DFT results

crystal	system	functional	remark	result
(2×1) phase of H-capped Si(001)	reaction GeCl4(g) + H* → GeCl3* + HCl(g) (exchange with a surface group; the two bonds swap partners) at a surface Ge atom next to Si, calculated in a cell of 2.36 square nanometers	r²SCAN+rVV10	-	change in the cell's outward dipole (after the step, with any gaseous product gone, from the surface before the step) -0.43 e Å
fluorine-passivated Si(100)-2×1 surface with one fluorine atom on each dimer atom	etch step (*Si)2(*SiF)SiF + NF3(g) → (*Si)(*SiF)SiF2 + *Si(NF2) (NF3 breaking the Si-Si back bond), computational cell spanning 1.18 nm² in the surface plane	r²SCAN+rVV10	other bonds change too	change in the cell's outward dipole (with the products adsorbed, from the surface before the step) -0.04 e Å